clean bixbyite Y2O3(111), ligand transfer O* + SO2Cl2 → O-SO2Cl* + Cl*, which hands Cl to a top Y atom (originally bonded to 5 O), periodic surface cell, 1.94 nm² in area by ωB97M-V//r2SCAN+rVV10 (remark: not checked against measurements; a barrierless path may exist; a higher saddle may lie on the way; the saddle covers only a later part of the step; the saddle covers only part of the step) => reverse barrier 1.80 eV
2-atom Mn cluster on the hydroxylated m-HfO2 (-111) surface, with terminal and bridging OH coverages of 2.3 and 2.3 nm⁻², most stable structure located, not reacted with the substrate by HSE06+D3(BJ)//r2SCAN+rVV10 (remark: the same calculation in r2SCAN+rVV10 missed its lab check; may include a change of the surface itself) => binding energy per atom against isolated adatoms (positive if bound) 0.51 eV, energy to detach one atom as an isolated adatom 1.02 eV, binding energy per atom against free atoms (positive if bound) 1.49 eV
OH-terminated SiO2(101) (α-cristobalite, single silanols, 4.9 OH nm⁻²), etch step (*O)SiF3 + HF(g) + NH3(g) → *OH + NH3(g) + SiF4(g) (HF breaking the last Si-O back bond, with NH3 as the proton's relay), simulation box with 1.63 nm² in-plane area by HSE06-D3(BJ)//r2SCAN+rVV10 with a ωB97M-V cluster correction (remark: r2SCAN+rVV10 missed its lab check on barriers; a barrierless path may exist; a higher saddle may lie on the way; a lower path may exist; the saddle covers only a later part of the step) => transition-state energy (relative to the separated reactants) -0.98 eV
ligand redistribution ZrH2F2(g) + SiH4(g) → ZrH3F(g) + SiH3F(g) by ωB97X-D3(BJ) => reaction entropy at 298 K and 1 bar 7.5 J/(mol K), zero-point contribution to the reaction enthalpy -1.4 kJ/mol
Si-rich hydrogenated amorphous silicon nitride (a-SiN:H, 13 at.% H, Si52N56H16 supercell), reaction Si-Si + NH3 → Si-NH2 + H-Si of one molecule with one Si-Si bond, at one 2.43 Å bond picked for a low transition state, with the attacked Si bonded to 3 N and 1 Si, and the leaving Si to 1 H, 2 N and 1 Si at angles of 106°, 110° and 117° to the bond, with the molecule beside it, before it reacts by r2SCAN+rVV10 (remark: the glass is a bond-switching model) => Bader charge of the attacked Si 2.23 e, Bader charge of the leaving Si 2.25 e, Bader charge of the molecule's N -1.27 e, Bader charge of the transferred H 0.42 e
deposition of solid W by W(C6H6)2(g) + 3 H2(g) → W(s) + C6H6(g) + 3 C2H4(g) by ωB97M(2) with measured sublimation enthalpies (remark: the same calculation in ωB97M-V missed its lab check) => reaction enthalpy at 298 K -0.90 eV
a Ga vacancy near the interface of SiO2 on the polar faces of Al0.25Ga0.75N, 1.2 Å into the Al0.25Ga0.75N from interface 2, the N face, (000-1), of Al0.25Ga0.75N against SiO2, at a site bonded to 4 N by HSE06 (remark: one site in one model; a metastable level; the defect moves or rebonds away from this site; includes a wider rearrangement of the stack; not converged with the cell's size; this method missed its lab check; includes rebonding) => vertical level above valence band of Al0.25Ga0.75N (charge 0 to -1) 3.91 eV, relaxation energy after the vertical transition (charge 0 to -1) 1.88 eV, vertical level above valence band of Al0.25Ga0.75N (charge -1 to 0) 0.48 eV, relaxation energy after the vertical transition (charge -1 to 0) 1.54 eV, mass-weighted displacement ΔQ between the charge states (0/-1) 22.6 amu^½ Å
ligand redistribution WH3(O)F(g) + AlH3(g) → WH4(O)(g) + AlH2F(g) by PW6B95-D3(BJ)//ωB97X-D3(BJ) (remark: not checked against measurements) => reaction enthalpy at 298 K 10.0 kJ/mol
the reaction IrF* + H* → Ir* + HF* on Ir(100) by harmonic transition-state theory on RPBE//rev-vdW-DF2 (remark: the saddle is only one stage's, and another may be higher; DFT didn't follow the whole path) => log10 of the forward rate constant in s⁻¹ (200 °C, per site at unit coverages) -2.4, log10 of the forward rate constant in s⁻¹ (300 °C, per site at unit coverages) 0.4, log10 of the forward rate constant in s⁻¹ (400 °C, per site at unit coverages) 2.3, log10 of the backward rate constant in s⁻¹ (300 °C, per site at unit coverages) 10.4
(-111)-oriented monoclinic ZrO2 after surface hydroxylation (4.5 × 10¹⁴ OH/cm² in bridging sites), Cl atom (in HCl; bonded to H, and to Zr of the surface; accepting an H bond from O, donating an H bond to O) of reacted SOCl2 (split into OS (on O and Zr), HCl (with H from the slab, on Zr) and Cl (on Zr)), coverage = 0.75/nm2 by PBEsol ΔSCF on r2SCAN+rVV10 geometries (remark: not checked against measurements; other products may be lower) => core-level Cl 2p3/2 binding-energy shift (relative to Cl bonded to S in gaseous SOCl2) -1.54 eV
gaseous ScCl3(NHMe2), name: trichloro(dimethylamine)scandium by G0W0@ωB97X-D3(BJ)//ωB97X-D3(BJ) (remark: not checked against measurements) => binding energy of occupied level 13 (counted from the highest, with levels of like energy grouped) 23.7 eV, binding energy of occupied level 14 (counted from the highest, with levels of like energy grouped) 24.4 eV, binding energy of occupied level 15 (counted from the highest, with levels of like energy grouped) 30.2 eV, binding energy of occupied level 16 (counted from the highest, with levels of like energy grouped) 39.6 eV
fragmentation of surface-bound RuCl2(CO)3 into surface-bound RuCl2(CO)2 and CO on aluminum-terminated RuAl(100) with 14.9 predeposited aluminum atoms per square nanometer, slab area 1.07 × 10⁻¹⁴ cm² per cell by harmonic transition-state theory on optB88-vdW//rev-vdW-DF2 (remark: the same calculation in rev-vdW-DF2 missed its lab check on clean surfaces' barriers; it may split as it lands; the layer is metastable; only an estimate, as no saddle converged; may be too fast, as any rise to the separated fragments isn't counted; further bonds break past the saddle) => log10 of the forward rate constant in s⁻¹ (200 °C) 4.9, log10 of the forward rate constant in s⁻¹ (300 °C) 6.3, log10 of the forward rate constant in s⁻¹ (400 °C) 7.3
one adsorbed In atom on an Mo(100) substrate by PBEsol (remark: the same calculation in r2SCAN+rVV10 missed its lab check on barriers) => hopping diffusion barrier in the easiest direction 0.898 eV, barrier for exchange with a surface atom 1.265 eV
a Ge vacancy near the interface of SiO2 on Si0.75Ge0.25(110) strained to Si, 4.8 Å into the Si0.75Ge0.25 from interface 1, at a site bonded to 1 Ge + 3 Si, Fermi level at the VBM of Si0.75Ge0.25, against Ge by HISS (remark: one site in one model; the carrier is trapped on other atoms nearby; not checked against measurements) => formation energy (charge -1) 4.67 eV
H-Si(111) surface with each top Si atom singly terminated, etch step (*Si)3SiCl + HF(g) → (*Si)2SiClF + *SiH (HF breaking the Si-Si back bond), simulation box with 1.15 nm² in-plane area by transition-state theory on r2SCAN+rVV10 (remark: this method missed its lab check on barriers; other bonds change too) => log10 of the rate of crossing the barrier in s⁻¹ (from the gas at 1 Torr, per free site, 25 °C) -25.0, log10 of the rate of crossing the barrier in s⁻¹ (from the gas at 1 Torr, per free site, 250 °C) -12.9, log10 of the rate of crossing the barrier in s⁻¹ (from the gas at 1 Torr, per free site, 600 °C) -6.4, log10 of the rate constant of crossing the barrier in s⁻¹ (from the adsorbed state, 25 °C) -19.3, log10 of the rate constant of crossing the barrier in s⁻¹ (from the adsorbed state, 250 °C) -5.9
gallium zinc oxide (amorphous, 5 Ga per 1 Zn), Ga atom (bonded to 4 O; to 5 O without the defect; 2.64 Å from the defect) at an O vacancy holding two H (charge +2; as one H on metal and a hydroxyl; the missing O was bonded to 3 Ga; nearest metals Ga at 1.6 Å, Ga at 2.6 Å, Ga at 3.0 Å, Ga at 3.3 Å and Ga at 3.3 Å) by HSE06 on r2SCAN geometries (remark: such values missed their lab check; a learned potential made the glass) => quadrupole coupling C_Q of ⁷¹Ga 22.2 MHz